Computed values

Pd5ZnSe (P4/mmm) was studied in r²SCAN, where its highest mode slope equals 3.8 cm-1/GPa, its highest mode Gruneisen parameter equals 2.64, its least Gruneisen parameter of modes from 50 cm-1 equals 1.9 and its bulk modulus equals 152 GPa.
Within r²SCAN, hexagonal NdZn5 (#191) is found to have a highest mode slope of 5.1 cm-1/GPa, a highest mode Gruneisen parameter of 1.91, a least Gruneisen parameter of modes from 50 cm-1 of 1.2 and a bulk modulus of 87 GPa.
tetragonal CoGa3 (#136) was studied in r²SCAN, where its compliances at 0 K (S11 + S12) equals 4.73 1/TPa, its compliances at 0 K (S13) equals -2.31 1/TPa and its compliances at 0 K (S33) equals 8.99 1/TPa.
Within r²SCAN, trigonal SrZn2P2 (#164) is found to have a strongest infrared line of 256 cm-1, a strongest infrared line's intensity of 1460 km/mol, a total infrared intensity of 2356 km/mol and a highest polar longitudinal frequency of 321 cm-1.